DFT results

Task: estimate the RPBE-D3//r2SCAN+rVV10 result for SiMe3(NEt2) adsorbed on amorphous Al2O3 with 7.2 OH per nm² (0.90 intact molecules per nm²) (remark: not checked against measurements; one small patch, and a learned potential made the glass; the surface is metastable, as it has a lower form).
Answer: adsorption energy (negative if bound) -1.13 eV

Q: What does ωB97M-V//r2SCAN+rVV10 give for N2O on the bare p(2×2)-reconstructed Ge(100) surface with buckled dimers (0.78 intact molecules per nm²) (remark: the same calculation in r2SCAN+rVV10 missed its lab check; at best metastable, as a reacted form is lower in r2SCAN+rVV10)?
A: The adsorption energy (negative if bound) is -0.31 eV.

Task: estimate the HSE06-D3//r2SCAN+rVV10 result for Zr(NMe2)4 adsorbed on Si(111), with one H on each top Si atom (coverage 0.87 per nm², intact) (remark: not checked against measurements).
Answer: adsorption energy (negative if bound) -0.78 eV

Task: estimate the rev-vdW-DF2//r2SCAN+rVV10 result for SiH3Cl adsorbed on the hydroxylated anatase TiO2 (001) surface (4.7 terminal OH nm⁻²) (0.78 intact molecules per nm²) (remark: not checked against measurements; partly dissociated, with a bond stretched by over 18%; the real surface's reconstruction is left out).
Answer: adsorption energy (negative if bound) -0.44 eV

Task: estimate the RPBE-D3//r2SCAN+rVV10 result for NbCl5 on am-SiO2 with a surface OH concentration of 4.1×10¹⁴ cm⁻² (0.69 intact molecules per nm²) (remark: the same calculation in r2SCAN+rVV10 missed its lab check; one small patch, and a learned potential made the glass; the surface is metastable, as it has a lower form).
Answer: adsorption energy (negative if bound) -0.86 eV

Q: What does rev-vdW-DF2 give for SiHCl3 on Si-terminated NiSi2(111) (remark: this method missed its lab check)?
A: The adsorption energy (negative if bound) is -0.39 eV and the formation energy (against HCl(g), SiH4(g) and H2(g)) is -2.81 eV.

Q: What does RPBE-D3//r2SCAN+rVV10 give for benzene adsorbed on bare α-MoO3(010) (0.77 intact molecules per nm²)?
A: The adsorption energy (negative if bound) is -0.32 eV.

Q: What does rev-vdW-DF2//r2SCAN+rVV10 give for HNMe2 adsorbed on hydroxylated β-Ga2O3(010), with 5.8 terminal OH and 5.8 bridging OH per nm² (0.73 intact molecules per nm²) (remark: not checked against measurements)?
A: The adsorption energy (negative if bound) is -1.10 eV.

Q: What does optB88-vdW//rev-vdW-DF2 give for Si2H6 adsorbed on the Ni/Si-terminated (111) surface of NiSi at an acetylacetonate precoverage of 1.9 nm⁻² (1.54 nm² cell, acac: acetylacetonate) (remark: the same calculation in rev-vdW-DF2 missed its lab check on clean surfaces)?
A: The adsorption energy (negative if bound) is -0.59 eV.

Task: estimate the RPA+rSE@PBEsol//r2SCAN+rVV10 result for HF adsorbed on 4H-SiC(0001), with one H on each top Si atom (coverage 1.02 per nm², intact) (remark: not checked against measurements).
Answer: adsorption energy (negative if bound) -0.09 eV

Q: What does rev-vdW-DF2//r2SCAN+rVV10 give for GaMe3 adsorbed on β-Si3N4(0001) with 6.0 OH and 6.0 NH per nm² (coverage 0.67 per nm², intact) (remark: not checked against measurements; the surface is metastable, as it has a lower form)?
A: The adsorption energy (negative if bound) is -0.62 eV.

Task: estimate the RPBE//rev-vdW-DF2 result for SiClF3 on Si-terminated NbSi2(10-12) (remark: the same calculation in rev-vdW-DF2 missed its lab check).
Answer: adsorption energy (negative if bound) 0.12 eV and formation energy (against HF(g), SiH4(g), HCl(g) and H2(g)) -4.04 eV

Task: estimate the rev-vdW-DF2 result for RuCl3(ads) on Ru(0001) (remark: this method missed its lab check; some starts fell apart, so it may be short-lived).
Answer: adsorption energy (negative if bound) -5.29 eV and formation energy (against Ru(s), HCl(g) and H2(g)) -2.56 eV

Q: What does r2SCAN+rVV10 give for SOCl2 adsorbed on the clean RuAl(110) surface (1.00 intact molecules per nm²) (remark: this method missed its lab check; partly dissociated, with a bond stretched by over 18%; at best metastable, as a reacted form is lower in r2SCAN+rVV10)?
A: The adsorption energy (negative if bound) is -3.01 eV.

Q: What does RPBE-D3//r2SCAN+rVV10 give for SiH4/hydroxylated m-HfO2(001), bridging OH density 7.6 nm⁻² (0.95 intact molecules per nm²) (remark: not checked against measurements)?
A: The adsorption energy (negative if bound) is -0.32 eV.

Q: What does r2SCAN+rVV10 give for ZrCp(NMe2)3 adsorbed on a free sheet of graphene (coverage 0.77 per nm², intact) (remark: not checked against measurements)?
A: The adsorption energy (negative if bound) is -0.71 eV.